DFT-PBE gives Y2O3(0001) (R-3c, rhombohedral) (10.1 Å thick) an ionization energy of 3.5 eV.

DFT-PBE predicts that a two-dimensional (2D) nanosheet of InS has an ionization energy of 6.4 eV.

DFT-r2SCAN gives the (010) surface of YSc3InN5 (Imm2) (9.2 Å film) an ionization energy of 3.9 eV.

PBE+D3 gives a two-dimensional (2D) nanosheet of γ-InSe (R3m, rhombohedral) (1-layer-thick film) an ionization energy of 6.0 eV.

r2SCAN+rVV10 gives Ba2YNbO6(110) (Fm-3m, cubic) (12.0 Å thick) an ionization energy of 5.4 eV.

rVV10 gives w-AlN(10-10) (8.1 Å thick) an ionization energy of 5.8 eV. Experimentally, AlN (P63mc) has an ionisation energy of 9.5 eV (air-exposed epitaxial film, unchanged after sputter and anneal, synchrotron ARUPS).

DFT-HSE06 predicts that ZnSnN2(100) (Pca21, orthorhombic) (14.8 Å thick) has an ionization energy of 5.5 eV.

DFT-PBEsol predicts that InGaAl2N4(11-20) (P3m1, trigonal) (4.8 Å thick) has an ionization energy of 5.4 eV.

DFT-PBEsol predicts that a neutral S vacancy in a sheet of Al2SeS (36-atom cell) has an ionization energy of 5.6 eV.

DFT-PBE gives the (010) surface of TaVO5 (P21/m) (3.7 Å film) an ionization energy of 7.0 eV.

DFT-PBEsol predicts that wurtzite HgTe(10-10) (P63mc, hexagonal) (15.9 Å thick) has an ionization energy of 4.9 eV. In experiments on HgTe (F-43m), the ionisation energy is 5.5 eV (photoelectric threshold).

PBE+D3 predicts that a two-dimensional (2D) nanosheet of Bi2Te2S (R-3m, rhombohedral) (1-layer-thick film) has an ionization energy of 5.4 eV.

DFT-r2SCAN gives a sheet of TiS2 (P-3m1) (1 layer) an ionization energy of 5.9 eV.

DFT-PBE predicts that the (010) surface of Si2GeN4 (P21/m) (5.9 Å film) has an ionization energy of 6.1 eV.

r2SCAN+D4 predicts that a sheet of In2SeS (P-3m1) (1 layer) (remark: doubtful) has an ionization energy of 6.4 eV.

DFT-HSE06 gives B1 PbS(110) (8.5 Å thick) an ionization energy of 5.1 eV. In the lab, PbS (Fm-3m) shows an ionisation energy of 5 eV (photoemission threshold).